First-principles data

Cs3ReO4 [Imm2], As substituting for O (5-fold site), 6.25% As by r2SCAN meta-GGA → calculated widest gap near the Fermi level 0.859 eV, calculated gap between filled and empty levels 0.456 eV
Hg7Se3Te4 [Cm, #8], substitutional Ag on the Hg site (Ag(Hg)) (site 6 of 7), 1 out of 21 by HSE06 hybrid DFT → substitution energy 0.78 eV